Relaxed structures from a DFT study of the reaction InCH3(g) + H* → InH(CH3)* (insertion in a surface bond) at a surface N atom on H-covered GaN(000-1)

They can include metastable forms and reference structures, such as a clean host or a free molecule. Learned potentials proposed many of the starting structures, and made any amorphous part.

A slab (CGa48H30InN51), relaxed in r2SCAN+rVV10 with the first 45 atoms held:
131
Lattice="11.0051 0 0 -5.5026 9.5307 0 0 0 27.5" pbc="T T F"
H 0.884 0.057 6
H 2.359 0.795 6
H 7.762 2.325 6
H 6.386 3.234 6
H 7.861 3.972 6
H 2.26 5.502 6
H 0.884 6.411 6
H 2.359 7.149 6
H -3.243 8.679 6
N 1.834 0 6.337
N 7.337 3.177 6.337
N 1.834 6.354 6.337
H 7.337 0 6.707
H -0.917 1.588 6.707
H 4.586 1.588 6.707
H 1.834 3.177 6.707
H -0.917 4.765 6.707
H 4.585 4.765 6.707
H -3.668 6.354 6.707
H -0.917 7.942 6.707
H 4.585 7.942 6.707
Ga 1.834 0 8.277
Ga 7.337 0 8.277
Ga -0.917 1.588 8.277
Ga 4.586 1.588 8.277
Ga 1.834 3.177 8.277
Ga 7.337 3.177 8.277
Ga -0.917 4.765 8.277
Ga 4.585 4.765 8.277
Ga -3.668 6.354 8.277
Ga 1.834 6.354 8.277
Ga -0.917 7.942 8.277
Ga 4.585 7.942 8.277
N 3.668 0 8.915
N 9.171 0 8.915
N 0.917 1.588 8.915
N 6.42 1.588 8.915
N -1.834 3.177 8.915
N 3.668 3.177 8.915
N 0.917 4.765 8.915
N 6.42 4.765 8.915
N -1.834 6.354 8.915
N 3.668 6.354 8.915
N -4.585 7.942 8.915
N 0.917 7.942 8.915
Ga 9.171 0 10.849
Ga 3.669 3.177 10.849
Ga -1.834 6.354 10.849
Ga 3.663 0 10.864
Ga 0.919 1.584 10.863
Ga 6.422 1.593 10.864
Ga 9.165 3.176 10.864
Ga 0.919 4.768 10.862
Ga 6.422 4.761 10.864
Ga 3.666 6.354 10.862
Ga -4.583 7.947 10.864
Ga 0.919 7.939 10.861
N 1.835 0 11.517
N -0.917 1.588 11.502
N 4.585 1.589 11.503
N 1.834 3.178 11.503
N 7.336 3.177 11.519
N -0.916 4.765 11.503
N 4.585 4.766 11.504
N -3.669 6.353 11.502
N 1.835 6.354 11.512
N -0.916 7.942 11.504
N 4.585 7.941 11.504
N 1.833 9.53 11.504
Ga 7.329 0.002 13.443
Ga -0.913 1.599 13.443
Ga 4.591 1.579 13.444
Ga 1.827 3.174 13.442
Ga -0.917 4.757 13.443
Ga 4.591 4.771 13.445
Ga 7.325 6.354 13.443
Ga -0.916 7.949 13.444
Ga 4.592 7.937 13.445
Ga 1.835 0 13.469
Ga 7.337 3.177 13.471
Ga 1.837 6.354 13.454
N 3.679 -0.001 14.1
N 9.17 0.002 14.094
N 0.912 1.597 14.098
N 6.415 1.579 14.101
N -1.825 3.177 14.102
N 3.668 3.176 14.099
N 0.917 4.764 14.094
N 6.414 4.773 14.102
N -1.836 6.354 14.094
N 3.671 6.353 14.103
N 0.917 7.943 14.104
N 6.416 7.935 14.097
Ga 9.175 0.004 16.013
Ga 3.669 3.174 16.018
Ga 0.931 4.807 16.033
Ga -1.84 6.351 16.014
Ga 3.624 6.361 16.05
Ga 0.94 7.898 16.043
Ga 3.592 0.001 16.059
Ga 0.951 1.522 16.056
Ga 6.455 1.654 16.058
Ga 9.095 3.177 16.065
Ga 6.458 4.702 16.061
Ga -4.546 8.007 16.057
N -0.916 1.592 16.641
N 4.586 1.586 16.641
N 1.829 3.181 16.634
N -0.919 4.764 16.627
N 4.583 4.768 16.642
N 7.332 6.355 16.64
N -0.916 7.943 16.637
N 4.589 7.947 16.624
N 1.833 9.527 16.642
N 1.834 0.002 16.681
N 7.333 3.175 16.685
N 1.837 6.349 16.703
H -0.882 4.803 17.649
H 4.58 7.95 17.645
H 7.36 0.006 17.662
H 4.577 1.601 17.661
H 10.084 1.574 17.661
H 1.82 3.181 17.656
H 4.582 4.763 17.662
H -3.652 6.357 17.66
H -0.929 7.907 17.657
In 1.547 6.139 19.048
H 4.441 6.521 19.138
H 3.609 8.058 19.453
C 3.575 6.975 19.636
H 3.715 6.836 20.711
